- HgZnSeTe (R3m), (11-20) surface, 8.6 Å film: revPBE computed band gap 1.32 eV
- Al₂O₃ (#58), P atom occupying an O lattice site (2-fold site), doped with 8.33% phosphorus: GGA-PBEsol computed widest gap near the Fermi level 0.822 eV, computed gap between filled and empty levels 0.546 eV [measured: undoped Al2O3 (sapphire, R-3c): band gap = 9.0 eV]
- Ba₃P₄ (#43), (010) face, film thickness 13.8 Å: r²SCAN computed band gap 0.67 eV
- TiTaNb₂C₄ (#99), neutral C-site vacancy (next to 5 Nb and 1 Ti), cell size N_atoms = 32: r2SCAN+rVV10+SOC density of states within about 0.4 eV of the Fermi level 0.323 states/eV per atom
- In₂ScGaZn₂O₈ (#6): r²SCAN (remark: doubtful: it includes the strain energy of another functional's geometry) energy of formation -2.14 eV per atom
- Hf3C2N (I4/mmm), (001) surface, 20.6 Å film: WC (remark: doubtful: it includes the strain energy of another functional's geometry) surface energy 1.99 J/m²
- FeAs₂ (#58), (100) face, film thickness 10.5 Å: rev-vdW-DF2 (remark: doubtful) work function 4.86 eV
- Cs₂H₄AsPO₈ (#6): MACE-MPA-0 (machine-learned potential) (remark: doubtful: the cell and its end members may not have kept one structure) energy of mixing from CsH2AsO4 and CsH2PO4 in the P21/m structure 1.135 meV/atom
- HfN (#194), biaxially strained by +1% in the (0001) plane: GGA-PBE density of states within about 0.4 eV of the Fermi level 0.230 states/eV per atom
- Cs2Zn2B2AsP3O16 (P1): DFT-LDA volume 13.9 Å³ per atom
- MnSe2 (Pa-3): r²SCAN (remark: not the ground state) net moment 0.99 μB per atom [measured: MnSe2 (P-3m1): saturation moment per atom = 1.3 μB (monolayer, film, approximate, MBE-grown on GaSe-seeded GaAs)]
- MgGeN₂ (#156), (112̄0) face, film thickness 9.6 Å: GGA-PBEsol ionization potential 4.86 eV
- 4H-Ag, (0001) face, film thickness 7.1 Å: SevenNet-0 (machine-learned potential) surface energy 0.74 J/m² [measured: Ag (Fm-3m): mean surface energy = 1.14 J/m² (crystal-vapour)]
- Sn₂SiGe₃ (#8): GFN1-xTB (tight binding) volume 26.4 Å³ per atom
- WP (P-6m2), neutral W interstitial, 36-atom cell: optB88-vdW density of states within about 0.4 eV of the Fermi level 0.434 states/eV per atom
- ordered NaTa₀.₅Nb₀.₅O₃ (#146): r2SCAN+D3(BJ) (remark: doubtful) hole mass (harmonic mean over directions) 2.482 m_e
- RuNi (#166), (101̄0) face, film thickness 3.8 Å: GGA-PBE density of states within about 0.2 eV of the Fermi level 2.147 states/eV per atom
- Pt₂Ni₃ (#12): rSCAN computed band gap 0.00 eV
- Ge2Si (P3m1): GGA-PBE lattice constant a 3.987 Å, lattice constant c 19.75 Å
- Ag₂Cu₂Al (#160), (112̄0) face, film thickness 4.2 Å: GGA-PBEsol computed band gap 0.00 eV
- NaLaO2, (110) film, about 8 Å thick, with Sm for the outermost La: GGA-PBE net moment 0.50 μB per atom
- wurtzstannite Ag₂ZnSnS₄: GGA-PBEsol computed gap between filled and empty levels 0.252 eV
- ordered Sc₀.₅In₀.₅N (#166), Zr atom occupying an In lattice site, in-plane biaxial strain of +1.6%, (0001) orientation (pseudocubic {111}), 1-in-7 substitution: rev-vdW-DF2 (remark: doubtful: it includes the strain energy of another functional's geometry) substitution energy -3.57 eV
- Nb₂WMo₂ (#166), (0001) face, film thickness 9.2 Å: DFT-LDA (remark: doubtful: it includes the strain energy of another functional's geometry) surface energy 3.74 J/m²